Os2Al3 [I4/mmm], DFT-r2SCAN optimised crystal structure
functional: r²SCAN with spin–orbit coupling
ρ₀λ product along a (constant mean free path approximation): 12.2 ×10⁻¹⁶ Ω m²
ρλ along the c axis at constant λ: 48.8 ×10⁻¹⁶ Ω m²
ρ·λ (constant-MFP model, with ρ taken as 3/Tr σ): 16.3 ×10⁻¹⁶ Ω m²

PtHg4 [Im-3m], DFT-r2SCAN optimised crystal structure
functional: GGA-PBEsol
ρ₀λ product (constant mean free path approximation): 32.5 ×10⁻¹⁶ Ω m²

BaRu2P2 [I4/mmm], DFT-r2SCAN optimised crystal structure
functional: LAK
ρ₀λ product along a (constant mean free path approximation): 19.6 ×10⁻¹⁶ Ω m²
ρλ along the c axis at constant λ: 40.2 ×10⁻¹⁶ Ω m²
ρ·λ (constant-MFP model, with ρ taken as 3/Tr σ): 23.6 ×10⁻¹⁶ Ω m²

β1-Cu3Al, DFT-r2SCAN optimised crystal structure
functional: LAK
remark: the lattice has imaginary phonons at 295 K in one or more functionals
ρ₀λ product (constant mean free path approximation): 7.19 ×10⁻¹⁶ Ω m²

ZrNiP2 [P4/nmm], r2SCAN structure
functional: LAK
ρ₀λ product along a (constant mean free path approximation): 15.3 ×10⁻¹⁶ Ω m²
ρλ along the c axis at constant λ: 57.9 ×10⁻¹⁶ Ω m²
ρ·λ (constant-MFP model, with ρ taken as 3/Tr σ): 20.3 ×10⁻¹⁶ Ω m²

BaCu8P4 [I4/m], r2SCAN structure
functional: r²SCAN with spin–orbit coupling
ρ₀λ product along a (constant mean free path approximation): 33.1 ×10⁻¹⁶ Ω m²
ρλ along the c axis at constant λ: 12.6 ×10⁻¹⁶ Ω m²
ρ·λ (constant-MFP model, with ρ taken as 3/Tr σ): 21.4 ×10⁻¹⁶ Ω m²

hexagonal Mg2Ni [P6222], r2SCAN structure
functional: LAK
ρ₀λ product along a (constant mean free path approximation): 17.4 ×10⁻¹⁶ Ω m²
ρλ along the c axis at constant λ: 11.8 ×10⁻¹⁶ Ω m²
ρ·λ (constant-MFP model, with ρ taken as 3/Tr σ): 15.0 ×10⁻¹⁶ Ω m²

Ta5Ni4P4 [I4/m], DFT-r2SCAN optimised crystal structure
functional: r²SCAN with spin–orbit coupling
ρ₀λ product along a (constant mean free path approximation): 27.1 ×10⁻¹⁶ Ω m²
ρλ along the c axis at constant λ: 23.6 ×10⁻¹⁶ Ω m²
ρ·λ (constant-MFP model, with ρ taken as 3/Tr σ): 25.8 ×10⁻¹⁶ Ω m²

KAu5 [P6/mmm], DFT-r2SCAN optimised crystal structure
functional: r²SCAN
ρ₀λ product along a (constant mean free path approximation): 21.5 ×10⁻¹⁶ Ω m²
ρλ along the c axis at constant λ: 12.4 ×10⁻¹⁶ Ω m²
ρ·λ (constant-MFP model, with ρ taken as 3/Tr σ): 17.3 ×10⁻¹⁶ Ω m²

Lu2AlSi2 [Immm], crystal structure from r²SCAN, cell edges a, b, c in order of increasing length
functional: r²SCAN with spin–orbit coupling
ρ₀λ product along a (constant mean free path approximation): 17.3 ×10⁻¹⁶ Ω m²
product of bulk resistivity and electron mean free path for current along b, with constant mean free path: 9.70 ×10⁻¹⁶ Ω m²
ρλ along the c axis at constant λ: 25.8 ×10⁻¹⁶ Ω m²
ρ·λ (constant-MFP model, with ρ taken as 3/Tr σ): 15.0 ×10⁻¹⁶ Ω m²

C49 TiSi2 [Cmcm], r2SCAN structure, axes a < c < b
functional: GGA-PBEsol
ρ₀λ product along a (constant mean free path approximation): 18.6 ×10⁻¹⁶ Ω m²
product of bulk resistivity and electron mean free path for current along b, with constant mean free path: 39.8 ×10⁻¹⁶ Ω m²
ρλ along the c axis at constant λ: 18.3 ×10⁻¹⁶ Ω m²
ρ·λ (constant-MFP model, with ρ taken as 3/Tr σ): 22.5 ×10⁻¹⁶ Ω m²

BaBi3 [Pm-3m], r2SCAN structure
functional: GGA-PBEsol
remark: without dispersion, so weakly bound layers or chains may lie too far apart; the lattice has imaginary phonons at 295 K in one or more functionals
ρ₀λ product (constant mean free path approximation): 13.6 ×10⁻¹⁶ Ω m²